DFT results

one Ne atom on free-standing graphene with a ten-atom hole (two fused rings) whose 8 rim atoms each carry one H by r2SCAN+rVV10 (remark: r2SCAN+rVV10 missed its lab check on the few such cases measured) → transition-state energy ETS for crossing the membrane, relative to the free gas 0.036 eV, Ead at the equilibrium physisorption distance (negative means bound) -0.067 eV, through-plane migration barrier (physisorbed state → TS) 0.103 eV